Calculations on HfZrN [P2/m] with SevenNet-l3i5 (machine-learned potential) yield a volume per atom of 15.9 Å3/atom.
Calculations on Ba2CuO3 [Immm] with r2SCAN+rVV10 (remark: doubtful: it includes the strain energy of another functional's geometry) yield a ΔH_f of -2.24 eV per atom.
Calculations on ZrTaSTe3 [P3m1] with OFR2 yield a DOS near E_F (about ±0.4 eV) of 0.449 states/eV per atom.
Calculations on Ag2InGaO4 [P2/c] (2 + 2 superlattice) with HSE06 yield an electron effective mass m* of 0.33 m_e.
With SevenNet-l3i5 (machine-learned potential), we obtain for Ga2AlInO4 [R-3m] (1/1 superlattice) a volume per atom of 13.0 Å3/atom.
With MACE-MPA-0 (machine-learned potential), we obtain for WPtCu [P4/nmm] a volume per atom of 14.7 Å3/atom.
Calculations on HfZrNi2Au2Si4 [P-4m2] (1 + 1 superlattice) with LDA yield a DOS near E_F (about ±0.4 eV) of 0.374 states/eV per atom.
Calculations on BaSrAu2P2 [Pmm2] (2/2 superlattice) with LDA yield a DOS near E_F (about ±0.4 eV) of 0.253 states/eV per atom.
With PBEsol+DMFT, we obtain for Ta2Co [I4/mcm] a max. long-lived d moment (PM state) of 0.072 μ_B, a largest instantaneous d-shell moment m_inst of 1.435 μ_B and a mass enhancement factor of 1.075.
With PBEsol, we obtain for NbRu2Zn [P4/mmm] a calculated electronic band gap of 0.00 eV.
With PBEsol, we obtain for CoIrPt2Cu2 [Cm] (2/2 superlattice) a mean Co–neighbor distance (12 nearest neighbors) of 2.608 Å and a mean Ir–neighbor distance (12 nearest neighbors) of 2.659 Å.
Calculations on CaAg2 [P6/mmm] with HSE06 yield a calculated electronic band gap of 0.00 eV.
With PET-MAD-S 1.6 (machine-learned potential), we obtain for Y2Ag2SiGe [P-3m1] (2/2 superlattice) a volume per atom of 21.0 Å3/atom.
With r2SCAN, we obtain for MgCd2Ga [Cmcm] (remark: doubtful: it includes the strain energy of another functional's geometry) a ΔH_f of -0.01 eV per atom.
Calculations on La2FeRuAl6 [P4/mmm] (1 + 1 superlattice) with MACE-MPA-0 (machine-learned potential) yield a volume per atom of 20.2 Å3/atom.
Calculations on MnS2 [P63/mmc] with rev-vdW-DF2 yield a density of 4.145 g/cm^3, a mean nearest-neighbour distance of 2.272 Å, an a-axis length of 3.079 Å, a c-axis length of 11.62 Å and a mean Mn–neighbor distance (6 nearest neighbors) of 2.272 Å. In the lab, MnS2 (hauerite, Pa-3) shows a density of 3.46 g/cm³ (from specific gravity).
With r2SCAN+D3(BJ), we obtain for TaSeS [R3m] (4/4 superlattice) a volume per atom of 20.7 Å3/atom.
With r2SCAN, we obtain for BaAu2Al2 [P4/nmm] (remark: doubtful) an index of refraction n for 589 nm light of 2.121.
Calculations on GdLuO3 [P3m1] (1/1 superlattice) with MVS yield a calculated electronic band gap of 4.67 eV.
With r2SCAN, we obtain for TiSnO4 [P2/c] (1/1 superlattice) a volume per atom of 11.1 Å3/atom.
With PET-OMat-S (machine-learned potential), we obtain for Ba4GeP [P4/mmm] a second-order elastic constant C44 of 1.25 GPa, a Hill-averaged Poisson ratio of 0.398, an aggregate compressional wave velocity V_P of 2.656 km s⁻¹, a transverse acoustic velocity v_T in polycrystalline form of 1.093 km s⁻¹ and a θ_D from the mean sound velocity of 106.5 K.
With r2SCAN, we obtain for Rb2CuAuC4 [P4/mmm] (2/2 superlattice) a volume per atom of 25.6 Å3/atom.
With AM05+SOC, we obtain for LaCeCu2Si2 [P-6m2] (2/2 superlattice) a net magnetization of 0.11 μB per atom.
With vdW-DF, we obtain for Na2SrCaSb2 [P-4m2] (3/3 superlattice) (remark: doubtful: it includes the strain energy of another functional's geometry) a ΔH_f of -0.89 eV per atom.